Simulation summary

We ran HSE06 on the point defect Pd_Si in β-N4Si3 (charge 0, spin 1, about C1 symmetry, nucleus: N with 2 Si at 1.69 Å and 1 Pd at 1.95 Å, 1.95 Å from the atom with the most spin) (remark: the ground state is unsure) and found that its ¹⁴N Fermi contact hyperfine constant is 5.94 MHz, its ¹⁴N anisotropic hyperfine constant b (A∥ = a + 2b) is 5.14 MHz, its spin-up minus spin-down electron count in the atom's Voronoi cell is 0.184 electrons, its integrated s spin density inside the atomic PAW sphere is 0.006 electrons and its atomic p spin population ρp (PAW sphere) is 0.122 electrons.
When a nearest-neighbor Be_Si–O_i pair in 4H-CSi [P6_3mc] (4H polytype, charge -1, Cs symmetry, local vibrational mode: the highest of 4, mainly a stretch of C-O) is calculated with r²SCAN, the harmonic vibrational frequency is 1280 cm⁻¹, the harmonic wavenumber after ¹⁶O → ¹⁸O isotopic substitution of the defect's oxygen is 1252 cm⁻¹ and the harmonic vibrational frequency with carbon-13 substituted for carbon-12 at a neighbouring site 1.36 Å from the defect's oxygen atom is 1251 cm⁻¹.
When Hf on Al's site next to Mg on Al's site in theta-Al2O3 [C2/m] (in its lowest form at each charge) is calculated with HSE06 (remark: not checked against measurements), the relaxation volume in charge state 0 is 15.9 Å3, the dE_f/dε for biaxial strain in the (001) plane, tension positive, q = 0 is -306 meV/% and the ∂E_form/∂ε for [100] uniaxial loading with free lateral relaxation, tensile strain positive, charge 0 is -75 meV/%.
When a Si atom (bonded to 4 N at 1.64 to 1.81 Å; 1.6 Å from the defect's centre; 4.3 Å into the amorphous Si3N4 from the interface at the N face (000-1) of Al0.25Ga0.75N) at an N dangling bond (backed by two Si) (charge -1; 3.5 Å into the amorphous Si3N4 from the interface at the N face (000-1) of Al0.25Ga0.75N) in a stack of Si3N4 on polar-face Al0.25Ga0.75N is calculated with r2SCAN ΔSCF on HSE06 geometries (remark: atoms' shifts narrowly missed their lab check; one small model of the interface; the frozen core made Si's shifts 12% too large in test molecules), the Si 2p chemical shift relative to the same atom in the absence of the defect is -1.26 eV.